a-InGaZnO (In:Ga:Zn = 2:3:1), O atom (neighbours Ga at 1.79 Å (which has 4 O), In at 2.09 Å (6 O); 3.47 Å from the defect) at an O vacancy (charge +2; the missing O was bonded to 1 In, 1 Ga and 1 Zn; nearest metals In at 2.8 Å, Zn at 2.9 Å, Ga at 3.1 Å, In at 3.3 Å and Ga at 3.5 Å) by r2SCAN with a full core hole (remark: such values missed their lab check; a learned potential made the glass; includes a lasting rearrangement of the glass) → change in oxygen K-edge X-ray absorption onset energy from that of the same atom without the defect 0.04 eV, defect-induced shift of the same atom's O K-edge absorption centroid 0.22 eV
amorphous In-Zn mixed oxide with a molar In-to-Zn ratio of 1:3, O atom (of a hydroxyl; neighbours Zn at 1.94 Å (which has 4 O), In at 2.06 Å (6 O); H at 0.999 Å; 1.0 Å from the defect) at interstitial H (charge +1; as a hydroxyl; nearest metals Zn at 2.3 Å, Zn at 2.5 Å, In at 2.6 Å, In at 2.9 Å and Zn at 2.9 Å) by r2SCAN with half a core hole (remark: such values missed their lab check; a learned potential made the glass; includes a lasting rearrangement of the glass) → change in oxygen K-edge X-ray absorption onset energy from that of the same atom without the defect 2.00 eV, defect-induced shift of the same atom's O K-edge absorption centroid 1.53 eV
a-InGaZnO (In:Ga:Zn = 1:1:2), O atom (neighbours Ga at 1.97 Å (which has 4 O), Ga at 1.98 Å (4 O), Zn at 1.99 Å (4 O), In at 2.31 Å (5 O); 1.99 Å from the defect) at an O vacancy (charge +2; the missing O was bonded to 1 Ga and 3 Zn; nearest metals Zn at 1.7 Å, Zn at 2.4 Å, Ga at 2.4 Å, Zn at 3.0 Å and Ga at 3.3 Å) by r2SCAN with half a core hole (remark: such values missed their lab check; a learned potential made the glass; includes a lasting rearrangement of the glass) → change in oxygen K-edge X-ray absorption onset energy from that of the same atom without the defect 0.31 eV, defect-induced shift of the same atom's O K-edge absorption centroid 0.15 eV
amorphous In-Ga mixed oxide with a molar In-to-Ga ratio of 1:2, O atom (neighbours Ga at 1.78 Å (which has 4 O), In at 1.97 Å (4 O); 2.92 Å from the defect) at an O vacancy (charge 0; the missing O was bonded to 2 In and 1 Ga; nearest metals In at 1.8 Å, Ga at 1.8 Å, In at 2.5 Å, Ga at 3.6 Å and Ga at 3.6 Å) by r2SCAN with a full core hole (remark: such values missed their lab check; a learned potential made the glass) → change in oxygen K-edge X-ray absorption onset energy from that of the same atom without the defect -0.42 eV, defect-induced shift of the same atom's O K-edge absorption centroid 0.23 eV
low-density amorphous InGaZnO4 (5.24 g/cm³), O atom (of a hydroxyl; neighbours Zn at 2.11 Å (which has 4 O), In at 2.28 Å (6 O), In at 2.37 Å (6 O); H at 0.975 Å; 0.97 Å from the defect) at interstitial H (charge +1; as a hydroxyl; nearest metals Zn at 2.5 Å, Zn at 2.5 Å, In at 2.8 Å, In at 2.8 Å and Ga at 2.9 Å) by r2SCAN with a full core hole (remark: such values missed their lab check; a learned potential made the glass; includes a lasting rearrangement of the glass) → change in oxygen K-edge X-ray absorption onset energy from that of the same atom without the defect 1.77 eV, defect-induced shift of the same atom's O K-edge absorption centroid 0.91 eV
a-InGaZnO (In:Ga:Zn = 1:4:1), O atom (of a hydroxyl; neighbours Ga at 1.93 Å (which has 4 O), Ga at 1.98 Å (5 O); H at 1.003 Å; 1.0 Å from the defect) at interstitial H (charge +1; as a hydroxyl; nearest metals Ga at 2.3 Å, Ga at 2.4 Å, Ga at 2.7 Å, Ga at 3.0 Å and Ga at 3.0 Å) by r2SCAN with half a core hole (remark: such values missed their lab check; a learned potential made the glass) → change in oxygen K-edge X-ray absorption onset energy from that of the same atom without the defect 1.65 eV, defect-induced shift of the same atom's O K-edge absorption centroid 1.19 eV
amorphous Ga-Zn mixed oxide with a molar Ga-to-Zn ratio of 1:1, O atom (neighbours Ga at 1.86 Å (which has 4 O), Ga at 1.94 Å (3 O), Zn at 1.94 Å (4 O); 3.08 Å from the defect) at an O vacancy (charge 0; the missing O was bonded to 1 Ga and 2 Zn; nearest metals Ga at 1.4 Å, Zn at 1.6 Å, Zn at 2.2 Å, Ga at 3.1 Å and Ga at 3.5 Å) by r2SCAN with a full core hole (remark: such values missed their lab check; a learned potential made the glass) → change in oxygen K-edge X-ray absorption onset energy from that of the same atom without the defect -0.78 eV, defect-induced shift of the same atom's O K-edge absorption centroid -0.09 eV
a-InGaZnO (In:Ga:Zn = 3:1:2), O atom (of a hydroxyl; neighbours In at 2.14 Å (which has 6 O), In at 2.31 Å (6 O), In at 2.46 Å (6 O); H at 0.977 Å; 0.98 Å from the defect) at interstitial H (charge +1; as a hydroxyl; nearest metals In at 2.6 Å, In at 2.7 Å, In at 2.8 Å, Ga at 2.8 Å and In at 2.9 Å) by r2SCAN with a full core hole (remark: such values missed their lab check; a learned potential made the glass) → change in oxygen K-edge X-ray absorption onset energy from that of the same atom without the defect 2.07 eV, defect-induced shift of the same atom's O K-edge absorption centroid 1.09 eV
amorphous Ga-Zn mixed oxide with a molar Ga-to-Zn ratio of 1:2, O atom (of a hydroxyl; neighbours Ga at 1.92 Å (which has 4 O), Zn at 2.01 Å (4 O), Zn at 2.28 Å (5 O); H at 1.025 Å; 1.02 Å from the defect) at interstitial H (charge +1; as a hydroxyl; nearest metals Ga at 2.2 Å, Ga at 2.4 Å, Zn at 2.5 Å, Zn at 2.7 Å and Zn at 2.9 Å) by LAK with a full core hole on r2SCAN geometries (remark: such values missed their lab check; a learned potential made the glass) → change in oxygen K-edge X-ray absorption onset energy from that of the same atom without the defect 1.68 eV, defect-induced shift of the same atom's O K-edge absorption centroid 0.76 eV
amorphous Ga-Zn mixed oxide with a molar Ga-to-Zn ratio of 5:1, O atom (of a hydroxyl; neighbours Ga at 1.89 Å (which has 4 O), Ga at 1.89 Å (4 O); H at 0.973 Å; 0.97 Å from the defect) at interstitial H (charge +1; as a hydroxyl; nearest metals Ga at 2.4 Å, Ga at 2.4 Å, Ga at 2.8 Å, Ga at 3.0 Å and Ga at 3.1 Å) by r2SCAN with a full core hole (remark: such values missed their lab check; a learned potential made the glass) → change in oxygen K-edge X-ray absorption onset energy from that of the same atom without the defect 2.38 eV, defect-induced shift of the same atom's O K-edge absorption centroid 0.73 eV
amorphous In-Ga mixed oxide with a molar In-to-Ga ratio of 3:1, O atom (neighbours Ga at 1.97 Å (which has 5 O), In at 2.24 Å (4 O), In at 2.24 Å (6 O), In at 2.28 Å (5 O); 2.61 Å from the defect) at an O vacancy (charge 0; the missing O was bonded to 3 In and 1 Ga; nearest metals In at 1.7 Å, In at 2.0 Å, Ga at 2.4 Å, In at 2.7 Å and In at 3.6 Å) by r2SCAN with a full core hole (remark: such values missed their lab check; a learned potential made the glass) → change in oxygen K-edge X-ray absorption onset energy from that of the same atom without the defect -0.19 eV, defect-induced shift of the same atom's O K-edge absorption centroid 0.07 eV
amorphous In-Zn mixed oxide with a molar In-to-Zn ratio of 5:1, O atom (neighbours In at 2.06 Å (which has 5 O), In at 2.16 Å (5 O), In at 2.32 Å (6 O); 2.36 Å from the defect) at an O vacancy (charge +2; the missing O was bonded to 4 In; nearest metals In at 2.1 Å, In at 2.2 Å, In at 2.4 Å, In at 2.8 Å and In at 3.6 Å) by r2SCAN with a full core hole (remark: such values missed their lab check; a learned potential made the glass) → change in oxygen K-edge X-ray absorption onset energy from that of the same atom without the defect -1.16 eV, defect-induced shift of the same atom's O K-edge absorption centroid 0.52 eV
amorphous In-Zn oxide (In:Zn = 2:1), O atom (neighbours Zn at 1.98 Å (which has 3 O), Zn at 2.09 Å (5 O), In at 2.20 Å (6 O), In at 2.23 Å (5 O); 2.45 Å from the defect) at an O vacancy (charge 0; the missing O was bonded to 3 In and 1 Zn; nearest metals In at 1.7 Å, Zn at 1.8 Å, In at 2.2 Å, In at 3.0 Å and In at 3.3 Å) by r2SCAN with half a core hole (remark: such values missed their lab check; a learned potential made the glass; it may ionize in a larger cell) → change in oxygen K-edge X-ray absorption onset energy from that of the same atom without the defect -0.37 eV, defect-induced shift of the same atom's O K-edge absorption centroid -0.62 eV
amorphous Ga-Zn mixed oxide with a molar Ga-to-Zn ratio of 1:5, O atom (neighbours Zn at 1.82 Å (which has 3 O), Zn at 1.98 Å (4 O), Zn at 2.03 Å (4 O), Zn at 2.03 Å (4 O); 3.03 Å from the defect) at an O vacancy (charge +2; the missing O was bonded to 5 Zn; nearest metals Zn at 2.3 Å, Zn at 2.3 Å, Zn at 2.4 Å, Zn at 2.6 Å and Zn at 2.7 Å) by LAK with a full core hole on r2SCAN geometries (remark: such values missed their lab check; a learned potential made the glass; includes a lasting rearrangement of the glass) → change in oxygen K-edge X-ray absorption onset energy from that of the same atom without the defect 0.02 eV, defect-induced shift of the same atom's O K-edge absorption centroid 0.28 eV
a-InGaZnO (In:Ga:Zn = 5:1:3), O atom (of a hydroxyl; neighbours Zn at 2.10 Å (which has 5 O), In at 2.16 Å (6 O), In at 2.23 Å (5 O); H at 0.977 Å; 0.98 Å from the defect) at interstitial H (charge +1; as a hydroxyl; nearest metals Zn at 2.4 Å, Zn at 2.5 Å, Zn at 2.5 Å, In at 2.6 Å and In at 2.7 Å) by LAK with a full core hole on r2SCAN geometries (remark: such values missed their lab check; a learned potential made the glass; the structure isn't a minimum in HSE06; includes a lasting rearrangement of the glass) → change in oxygen K-edge X-ray absorption onset energy from that of the same atom without the defect 1.93 eV, defect-induced shift of the same atom's O K-edge absorption centroid 0.87 eV
a-Ga2O3, O atom (neighbours Ga at 1.85 Å (which has 5 O), Ga at 1.89 Å (4 O), Ga at 1.90 Å (5 O); 2.39 Å from the defect) at an O vacancy (charge +2; the missing O was bonded to 4 Ga; nearest metals Ga at 2.0 Å, Ga at 2.1 Å, Ga at 2.5 Å, Ga at 2.7 Å and Ga at 3.1 Å) by LAK with a full core hole on r2SCAN geometries (remark: such values missed their lab check; a learned potential made the glass) → change in oxygen K-edge X-ray absorption onset energy from that of the same atom without the defect 0.49 eV, defect-induced shift of the same atom's O K-edge absorption centroid 0.25 eV